Simulation summary

1. uncoated beta-Ga2O3(010), ordered monolayer of the phosphonic acid C12H27O3P (R-PO(OH)2 → RPO3H* + H*, R = dodecyl, H* on a surface anion), 1.46 molecules per square nanometre, with 1 in the computational cell: rev-vdW-DF2 (remark: this kind of calculation missed its lab check; such tilts were far too large; protons moved, so the layer isn't quite the equation's product) polar angle of the tail axis measured from the substrate normal 78 deg